Simulation summary

* tetragonal PbTiO3 [P4mm], Y on Ti's site: DD-RSH-CAM (remark: not converged with the cell's size; this method missed its lab check) acceptor ionization energy (0/-) 0.45 eV, transition level ε(0/-) measured down from the CBM 3.43 eV
* HfSiO₄ [I4₁/amd], P_Si center, net spin 0 μB at charge -1 and 1 μB at charge -2: HISS (remark: it has rearranged away from the named sites; one charge is never the lowest (negative U); the host itself traps this carrier about as well; this method missed its lab check) transition level ε(-/2-) measured from the VBM 8.05 eV, transition level ε(-/2-) measured down from the CBM 0.16 eV
* monoclinic HfO2 [P21/c], Rh on Hf's site: DD-RSH-CAM (remark: less sure for a partly filled d or f shell; the carriers may be the host's own; a charge may not be stable) transition level ε(3+/+) measured from the VBM 1.10 eV, transition level ε(3+/+) measured down from the CBM 5.68 eV
* 4H-SiC [P6₃mc], Cr_Si center, on the quasi-cubic site of Si, net spin 3 μB at charge -1 and 4 μB at charge -2: HSE06 transition level ε(-/2-) measured from the VBM 3.01 eV, transition level ε(-/2-) measured down from the CBM 0.13 eV; vs lab value: SiC (4H, P63mc): defect level below the conduction band = 0.18 eV (for Cr, double acceptor, (-/2-) charge transition, quasicubic site, 51Cr implanted, DLTS), defect level below the conduction band = 0.15 eV (for Cr, double acceptor, (-/2-) charge transition, hexagonal site, 51Cr implanted, DLTS)
* Si2ON2 [Cmc21], Mg on Si's site: DD-RSH-CAM (remark: the host's gap may be too wide) acceptor ionization energy (0/-) 2.30 eV, transition level ε(0/-) measured down from the CBM 5.81 eV, transition level ε(-/2-) measured from the VBM 2.99 eV, transition level ε(-/2-) measured down from the CBM 5.12 eV
* cubic Y₂O₃ [Ia3̄], Mo_Y center, on the 8a site with 6 O neighbours at a mean 2.28 Å: HSE06 (remark: less sure for a partly filled d or f shell; the carriers may be the host's own; a charge may not be stable; the host's gap may be too narrow) acceptor ionization energy (0/-) 5.53 eV, transition level ε(0/-) measured down from the CBM 0.12 eV
* 2H-WSe₂, Bᵢ center: r2SCAN+rVV10 with HSE06 band edges (remark: a lower state may be missing; a charge may not be stable) transition level ε(+/0) measured from the VBM 0.59 eV, donor ionization energy (+/0) 0.91 eV, acceptor ionization energy (0/-) 0.82 eV, transition level ε(0/-) measured down from the CBM 0.68 eV
* O on an inner site of N in free-standing monolayer WSi2N4: dielectric-dependent range-separated hybrid r2SCAN (remark: one charge is never the lowest in HSE06 (negative U); such values missed their lab check) transition level ε(+/0) measured from the VBM 2.16 eV, donor ionization energy (+/0) 1.10 eV, vacuum-referenced (+1/0) charge transition level -3.63 eV, acceptor ionization energy (0/-) 2.28 eV, transition level ε(0/-) measured down from the CBM 0.98 eV, vacuum-referenced (0/-1) charge transition level -3.51 eV
* tungstenite (WS₂) [P6₃/mmc], As_S center: HSE06 + a hydrogenic model with r2SCAN's band mass (remark: not checked against measurements) acceptor ionization energy (0/-) 0.09 eV, transition level ε(0/-) measured down from the CBM 1.50 eV
* a vacancy of Se in free-standing monolayer InSe: HSE06 (remark: a charge is only barely stable; such values missed their lab check) transition level ε(2+/+) measured from the VBM 0.10 eV, transition level ε(2+/+) measured down from the CBM 2.17 eV, vacuum-referenced (+2/+1) charge transition level -6.34 eV, acceptor ionization energy (0/-) 2.19 eV, transition level ε(0/-) measured down from the CBM 0.07 eV, vacuum-referenced (0/-1) charge transition level -4.24 eV
* S site substituted by OH in free-standing 2D 1T-ZrS₂: r2SCAN+rVV10 (remark: a shallow level, mostly set by the cell's size; depends on the cell's size; such values missed their lab check) transition level ε(+/0) measured from the VBM 1.35 eV, donor ionization energy (+/0) 0.19 eV, vacuum-referenced (+1/0) charge transition level -5.45 eV
* monolayer puckered GeS (free-standing) containing O_S: rev-vdW-DF2 (remark: such values missed their lab check) acceptor ionization energy (0/-) 2.05 eV, transition level ε(0/-) measured down from the CBM -0.39 eV, vacuum-referenced (0/-1) charge transition level -3.11 eV
* O on S's site in free-standing monolayer 1T-HfS2: rev-vdW-DF2 (remark: such values missed their lab check) transition level ε(2+/0) measured from the VBM -0.87 eV, transition level ε(2+/0) measured down from the CBM 2.09 eV, vacuum-referenced (+2/0) charge transition level -7.39 eV
* polar orthorhombic ZrO₂, C_Zr center: DD-RSH-CAM (remark: a charge may not be stable; the carriers may be the host's own) transition level ε(4+/3+) measured from the VBM 1.39 eV, transition level ε(4+/3+) measured down from the CBM 5.08 eV, transition level ε(3+/2+) measured from the VBM 1.52 eV, transition level ε(3+/2+) measured down from the CBM 4.95 eV
* bixbyite In₂O₃ [Ia3̄], Ruᵢ center: G0W0 from r2SCAN + r2SCAN relaxation energies (remark: a lower state may be missing; less sure for a partly filled d or f shell; an unsure finite-size correction; the host's gap may be too narrow; a doubtful quasiparticle; not converged with the cell's size; not checked against measurements) transition level ε(3+/2+) measured from the VBM 1.64 eV
* InGaZnO₄ [P2/m], Rh_Ga center, with its cations ordered, net spin 1 μB at charge +1 and 2 μB at charge 0: r2SCAN (remark: this method missed its lab check) transition level ε(+/0) measured from the VBM 0.81 eV, donor ionization energy (+/0) 0.98 eV
* anatase TiO₂, Cu_Ti center, in its lowest form at each charge: r2SCAN (remark: not checked against measurements) transition level ε(-/2-) measured from the VBM 1.43 eV, pressure coefficient of the (-1/-2) charge transition level with respect to the valence band edge 20 meV/GPa, d[E_C − ε(-1/-2)]/dP -24 meV/GPa
* rutile SnO2 [P42/mnm], interstitial W: HSE06 (remark: a lower state may be missing; spin-orbit coupling matters here, and is left out; less sure for a partly filled d or f shell; an unsure finite-size correction; a charge may not be stable; the host's gap may be too narrow; the guest may have taken a host atom's site; this method missed its lab check) transition level ε(6+/5+) measured from the VBM 1.12 eV, transition level ε(6+/5+) measured down from the CBM 1.74 eV
* C [Fd-3m], Al on C's site next to a vacancy of C, in its lowest form at each charge: HSE06 acceptor ionization energy (0/-) 1.35 eV, pressure coefficient of the (0/-1) charge transition level with respect to the valence band edge 0 meV/GPa, d[E_C − ε(0/-1)]/dP 6 meV/GPa
* diamond cubic Si, Ta_Si center, in its lowest form at each charge: HSE06 acceptor ionization energy (0/-) 0.78 eV, pressure coefficient of the (0/-1) charge transition level with respect to the valence band edge -4 meV/GPa, d[E_C − ε(0/-1)]/dP -14 meV/GPa; vs lab value: Si (Fd-3m): defect level below the conduction band = 0.22 eV (for Ta, acceptor)
* Sb_Se in free-standing monolayer 1T-PtSe₂: r2SCAN+rVV10 (remark: such values missed their lab check) transition level ε(+/0) measured from the VBM -0.01 eV, donor ionization energy (+/0) 1.58 eV, vacuum-referenced (+1/0) charge transition level -5.96 eV, acceptor ionization energy (0/-) 0.77 eV, transition level ε(0/-) measured down from the CBM 0.81 eV, vacuum-referenced (0/-1) charge transition level -5.18 eV
* one Co interstitial in FSG (SiOF) with 7% F, mean over cells' lowest sites: PBEsol on r2SCAN geometries (remark: not checked against measurements; the glass is a bond-switching model) transition level ε(2+/+) measured from the VBM 1.32 eV, transition level ε(+/0) measured from the VBM 3.79 eV, acceptor ionization energy (0/-) 4.30 eV
* Se-site O in free-standing GaSe single layer: r2SCAN+rVV10 (remark: depends on the cell's size; such values missed their lab check) acceptor ionization energy (0/-) 2.65 eV, transition level ε(0/-) measured down from the CBM -0.06 eV, vacuum-referenced (0/-1) charge transition level -3.43 eV, transition level ε(-/2-) measured from the VBM 3.38 eV, transition level ε(-/2-) measured down from the CBM -0.79 eV, vacuum-referenced (-1/-2) charge transition level -2.71 eV
* beta-Si₃N₄, P_N center, on the N site with 3 Si neighbours at a mean 1.74 Å, net spin 1 μB at charge +1 and 0 μB at charge 0, in a metastable form at charge +1: r2SCAN (remark: one charge is never the lowest (negative U); this method missed its lab check) transition level ε(+/0) measured from the VBM 0.29 eV, donor ionization energy (+/0) 4.70 eV